DFT results

Within MS-PBEl, S_Si in β-dimagnesium silicide (1 in 16) (remark: doubtful: the moment doesn't fit the electron count, so bands are partly filled on this k-mesh) is found to have a calculated gap between filled and empty levels of 0.000 eV. Ag1 Br4 Cs2 Li1 [P4mm] was studied in HSE06+BSE, where its binding energy of the lowest direct exciton equals 0.855 eV, its energy of the lowest bright exciton equals 3.316 eV, its onset of strong absorption (10 per μm) equals 3.174 eV, its reflectance at 589 nm equals 9.903 % and its refractive index at 589 nm equals 1.918.